First-principles data

According to transition-state theory on r²SCAN+rVV10 (no better than guessing on published processes), the initial uptake of bis(ethylcyclopentadienyl)ruthenium after the inhibitor benzenethiol (100 Pa; a layer with a one-molecule gap in each cell wherever it stays) on bare Ru(0001) versus methylated amorphous SiO2 (a model of SiOCH), with 2.8 Si-CH3 and 1.4 OH per nm² (precursor at 10 Pa) (remark: this method missed its lab check on sticking probabilities; first steps on ideal surfaces, not a film's selectivity; one patch of a glass that a learned potential made; the slab may have a lower form; this approach missed its lab check on selectivity; uptake on Ru(0001) may be too high; uptake on SiOCH may be too high) has a log10 of the uptake rate on Ru(0001) over that on SiOCH (250 °C) of 18.6 and a log10 of the uptake rate on Ru(0001) over that on SiOCH (350 °C) of 15.5.